| compound | space group | case | functional | result | measured |
|---|---|---|---|---|---|
| trigonal magnesium zinc oxide (MgZn$_{3}$O$_{4}$) | P3m1 | - | DFT (PBE) | lowest zone-centre optic mode frequency (negative when imaginary) 73.20 cm^-1 | - |
| trigonal copper zinc telluride (CuZn$_{5}$Te$_{6}$) | P3m1 | - | PET-OMat-S (machine-learned potential) | lowest zone-centre optic mode frequency (negative when imaginary) 20.96 cm^-1 | - |
| trigonal Ge$_{3}$Si | P3m1 | +5.4% shear strain between [1-100] and [0001] | GFN1-xTB (tight binding) | lowest zone-centre optic mode frequency (negative when imaginary) 54.63 cm^-1 | - |
| InAlPAs | P3m1 | - | MACE-MPA-0 (machine-learned potential) | lowest zone-centre optic mode frequency (negative when imaginary) 80.94 cm^-1 | - |
| cubic hafnium nickel silicide (HfNiSi) | F$\bar{4}$3m | - | SevenNet-l3i5 (machine-learned potential) | lowest zone-centre optic mode frequency (negative when imaginary) 211.3 cm^-1 | - |
| rhombohedral HfCrCSi | R3m | - | PET-OMat-S (machine-learned potential) | lowest zone-centre optic mode frequency (negative when imaginary) 150.9 cm^-1 | - |
| rhombohedral PbSiSb$_{2}$ | R3m | - | PET-OMat-S (machine-learned potential) | lowest zone-centre optic mode frequency (negative when imaginary) 19.85 cm^-1 | - |
| In2SbAs | P3m1 | - | PBE+D3(BJ) | lowest zone-centre optic mode frequency (negative when imaginary) 31.11 cm^-1 | - |
| tetragonal YNbO$_{4}$ (yttrium niobate) | P$\bar{4}$m2 | - | SevenNet-l3i5 (machine-learned potential) | lowest zone-centre optic mode frequency (negative when imaginary) -204.0 cm^-1 | - |
| hexagonal LiVNCl | P$\bar{6}$m2 | - | PET-OMat-S (machine-learned potential) | lowest zone-centre optic mode frequency (negative when imaginary) -167.2 cm^-1 | - |
| orthorhombic zirconium titanium vanadium silicide (ZrTiV$_{2}$Si$_{4}$) | Pmm2 | - | PET-OMat-S (machine-learned potential) | lowest zone-centre optic mode frequency (negative when imaginary) 74.44 cm^-1 | - |
| hexagonal SiC (silicon carbide) | P$\bar{6}$m2 | - | rev-vdW-DF2 | lowest zone-centre optic mode frequency (negative when imaginary) 65.60 cm^-1 | - |
| tetragonal hafnium zirconium titanium selenide (HfZr$_{2}$TiSe$_{8}$) | I$\bar{4}$2m | - | SevenNet-0+D3(BJ) (machine-learned potential) | lowest zone-centre optic mode frequency (negative when imaginary) 54.74 cm^-1 | - |
| InGaS3 | C2/m | - | SevenNet-l3i5 (machine-learned potential) | lowest zone-centre optic mode frequency (negative when imaginary) -57.09 cm^-1 | - |
| trigonal lanthanum bismuth aluminum oxide (LaBiAl$_{2}$O$_{6}$) | P$\bar{3}$m1 | - | MACE-MPA-0+D3(BJ) (machine-learned potential) | lowest zone-centre optic mode frequency (negative when imaginary) 70.09 cm^-1 | - |
| Al2O3 | R-3 | -1.5% biaxial strain in the (0001) plane | DFT (PBE) | lowest zone-centre optic mode frequency (negative when imaginary) 272.4 cm^-1; average ε$_{∞}$ 3.119; mean long-wavelength refractive index 1.766; birefringence Δn (n$_{e}$ − n$_{o}$) -0.031 | unstrained Al2O3 (phase not stated): electronic permittivity = 3.1 (from n squared), refractive index = 1.76 (at 760 nm); unstrained Al2O3 (sapphire, R-3c): size of the birefringence = 0.0079 (single crystal, at 900 nm) |
| B2Te3 | R-3c | - | r²SCAN+rVV10 | lowest zone-centre optic mode frequency (negative when imaginary) 26.99 cm^-1 | - |
| hexagonal Ti (titanium) | P6/mmm | - | DFT (PBE) | lowest zone-centre optic mode frequency (negative when imaginary) 136.4 cm^-1 | - |
| cubic Ta-Ga-Al compound Ta$_{6}$GaAl | Pm$\bar{3}$ | - | PET-OMat-S (machine-learned potential) | lowest zone-centre optic mode frequency (negative when imaginary) 67.29 cm^-1 | - |
| MoS$_{2}$ (molybdenum disulfide) | - | two-dimensional crystal, +0.5% uniaxial strain in its plane, at right angles to a shortest lattice vector | REBO (force field) | lowest zone-centre optic mode frequency (negative when imaginary) 282.3 cm^-1 | - |
| CuInO2 | P63/mmc | - | DFT-LDA | lowest zone-centre optic mode frequency (negative when imaginary) 36.84 cm^-1 | - |
| orthorhombic GeSi$_{3}$ | Pmn2$_{1}$ | -0.75% biaxial strain in the (001) plane | Tersoff (force field) | lowest zone-centre optic mode frequency (negative when imaginary) 134.6 cm^-1 | - |
| trigonal Mn$_{3}$HgSTe$_{3}$ | P3m1 | - | PET-OMat-S (machine-learned potential) | lowest zone-centre optic mode frequency (negative when imaginary) 22.45 cm^-1 | - |
| wurtzite lithium chloride | - | - | DFT (PBEsol) | lowest zone-centre optic mode frequency (negative when imaginary) 72.37 cm^-1; average ε$_{∞}$ 2.540; mean long-wavelength refractive index 1.594; birefringence Δn (n$_{e}$ − n$_{o}$) 0.009 | LiCl (Fm-3m): electronic permittivity = 2.78; LiCl (NaCl type, Fm-3m): refractive index = 1.662 (at 589 nm, 291 K) |